Computed values

Ca2AlGaN2 in P4mm by SevenNet-0 (machine-learned potential) (remark: without LO-TO splitting) -> highest Γ-point phonon frequency 638 cm^-1
tetragonal lithium silver chromium oxide (LiAgCrO4) in I-4, uniaxial strain ∥ [001]: +1.2% by HSE06 -> computed min. direct gap 3.309 eV, median energy of optical transitions 7.593 eV, strain energy 0.161 meV atom⁻¹, uniaxial stress σ (positive in tension) 0.300 GPa
trigonal intermetallic PdRu in P-3m1 by r²SCAN -> DOS near EF (about ±0.2 eV) 1.282 states/eV per atom, arithmetic mean of the Voigt and Reuss shear moduli 82.84 GPa, Young's modulus (Voigt–Reuss–Hill average) 223.2 GPa, elastic constant C11 409.3 GPa, elastic constant C12 191.9 GPa, elastic constant C13 150.0 GPa
orthorhombic ordered NiGe1.5Si0.5 in Aem2, external pressure of 1.5 GPa by LDA -> DOS near EF (about ±0.4 eV) 0.348 states/eV per atom
triclinic C6H6N2O2Te in P-1 by DSH -> computed energy band gap 4.3 eV
Na3AuS2 in R32 by HSE12s -> computed energy band gap 2.8 eV
trigonal intermetallic Co2Pt in P-3m1, under biaxial strain of -1% in the (0001) plane by MACE-MPA-0 (machine-learned potential) -> strain energy 4.096 meV atom⁻¹, mean in-plane stress σ∥ (positive = tensile) -5.194 GPa
trigonal TlMgSbBr6 in P312, external pressure of 2 GPa by PBEsol -> electron effective mass m* 0.92 m₀